DFT results

| Formula | System | Theory | Remark | Result |
|---|---|---|---|---|
| gaseous Ru(chd)(CO)3 | name: tricarbonyl(1,3-cyclohexadiene)ruthenium | r²SCAN-D4//ωB97X-D3(BJ) | not checked against measurements | vertical ionization energy 8.12 eV; adiabatic IE 7.50 eV; adiabatic electron affinity including structural rearrangement of the anion 0.70 eV; anion VDE (rearranged anion structure) 2.23 eV |
| gaseous ZnEt2(PMe3) | name: diethyl(trimethylphosphine)zinc | PBE0-D3(BJ)//ωB97X-D3(BJ) | not checked against measurements | vertical ionization energy 7.43 eV; adiabatic IE 6.54 eV |
| gaseous RuOBr | name: bromooxoruthenium | PBE0-D3(BJ)//ωB97X-D3(BJ) | not checked against measurements; a ground state's spin is unsure; lacks the spin-orbit correction | vertical ionization energy 9.48 eV |
| gaseous YCl2(NEtMe) | name: dichloro(ethylmethylamido)yttrium | PBE0-D3(BJ)//ωB97X-D3(BJ) | not checked against measurements | vertical ionization energy 8.31 eV; adiabatic IP (cation undergoes rearrangement) 7.58 eV; vertical electron affinity 0.91 eV; EA_adiab 1.04 eV; first VDE of the corresponding monoanion 1.23 eV |